| formula | symmetry | system | method | result |
|---|---|---|---|---|
| RbPbInP2 | P-4m2 | - | PET-MAD-S 1.6 (machine-learned potential) | wavenumber of the lowest-lying optical phonon at the Brillouin zone centre (negative if imaginary) 42.53 cm⁻¹ |
| SiSeH2 | P4/mmm | - | PET-OMAD-S (machine-learned potential) | wavenumber of the lowest-lying optical phonon at the Brillouin zone centre (negative if imaginary) 44.94 cm⁻¹ |
| InAlAsSb | Pmm2 | lattice fixed to that of InAlPSb | PBE | wavenumber of the lowest-lying optical phonon at the Brillouin zone centre (negative if imaginary) 49.62 cm⁻¹ |
| Mg2CdZn3O6 | Cm | - | PBEsol | wavenumber of the lowest-lying optical phonon at the Brillouin zone centre (negative if imaginary) 59.66 cm⁻¹ |
| La2SSe2 | P-6m2 | - | PBE | wavenumber of the lowest-lying optical phonon at the Brillouin zone centre (negative if imaginary) -54.76 cm⁻¹; mean electronic dielectric constant ε∞ 5.929; n∞ (orientational average) 2.435 |
| WSe2 (tungsten diselenide) | - | sheet | r2SCAN | wavenumber of the lowest-lying optical phonon at the Brillouin zone centre (negative if imaginary) 173.6 cm⁻¹ |
| LaAgO2 | R-3m | under uniaxial strain of -1% in the [0001] direction | PET-OMAD-S (machine-learned potential) | wavenumber of the lowest-lying optical phonon at the Brillouin zone centre (negative if imaginary) 90.58 cm⁻¹ |
| Al5InSb6 | P31m | +2% (0001) biaxial strain, out-of-plane dimension fixed | LDA | wavenumber of the lowest-lying optical phonon at the Brillouin zone centre (negative if imaginary) 42.92 cm⁻¹ |
| MoS2 (molybdenum disulphide) | - | sheet, uniaxial strain εxx = +3%, x ∥ shortest lattice vector | RPBE | wavenumber of the lowest-lying optical phonon at the Brillouin zone centre (negative if imaginary) 265.6 cm⁻¹ |
| MgSnN2 (magnesium tin nitride) | P3m1 | lattice fixed to that of MgGeN2 | PBEsol | wavenumber of the lowest-lying optical phonon at the Brillouin zone centre (negative if imaginary) 83.56 cm⁻¹ |
| cuprite-type silver(I) oxide | - | strained +1.2% in shear between [001] and [110] | MACE-MPA-0+D3(BJ) (machine-learned potential) | wavenumber of the lowest-lying optical phonon at the Brillouin zone centre (negative if imaginary) 27.06 cm⁻¹ |
| quartz-type germania | - | - | PET-OMat-S (machine-learned potential) | wavenumber of the lowest-lying optical phonon at the Brillouin zone centre (negative if imaginary) 115.5 cm⁻¹ |
| NbWTe4 | - | sheet, +1% in-plane biaxial strain | PET-OMat-S (machine-learned potential) | wavenumber of the lowest-lying optical phonon at the Brillouin zone centre (negative if imaginary) 61.34 cm⁻¹ |
| SnGe3 | P63mc | biaxial ε∥ = +0.5%, (0001) plane | MACE-MPA-0 (machine-learned potential) | wavenumber of the lowest-lying optical phonon at the Brillouin zone centre (negative if imaginary) 42.27 cm⁻¹ |
| MgZn3Sb2S | P4/mmm | - | PET-MAD-S 1.6 (machine-learned potential) | wavenumber of the lowest-lying optical phonon at the Brillouin zone centre (negative if imaginary) -151.3 cm⁻¹ |
| Ge3ZrSn2O9 | P-3m1 | - | PBE | wavenumber of the lowest-lying optical phonon at the Brillouin zone centre (negative if imaginary) -231.2 cm⁻¹ |